Al2SiTe [I-42d], gap: HSE06, wavelength: 1550, thickness: 500 by r2SCAN with spin-orbit coupling, by independent particles and with the shift to HSE06's gap, at 1550 nm => n(1550 nm) with SOC (for ħω < direct Eg) 3.11, birefringence at 1550 nm (if below the direct band gap, with SOC) 0.021